1. AgLiAsCl₆ (space group C2, monoclinic): DFT (PBEsol) formation enthalpy -0.86 eV per atom
2. InAl3P3Sb (space group R3m): hybrid DFT (HSE06) formation enthalpy -0.46 eV per atom
3. Hf2CoPdGe2 (space group P3m1): DFT (LDA) formation enthalpy -0.77 eV per atom
4. GaHf₂C (space group P6₃/mmc, hexagonal): r²SCAN+SOC formation enthalpy -0.87 eV per atom